Simulation summary

According to r2SCAN+rVV10, ZrO2 (polar orthorhombic Pca2₁) doped with Gd on 6.25% of the cation sublattice and charge-balanced by vacancies on 1.56% of O sites (biaxially strained (+3%) (001) film, single Zr30Gd2O63 SQS, coherent polarization reversal, O-crossing path through Pbcm (cation planes traversed)) has a mean anion displacement relative to the cations of 0.787 angstrom and an effective anion charge averaged over the switching path of -2.09 e.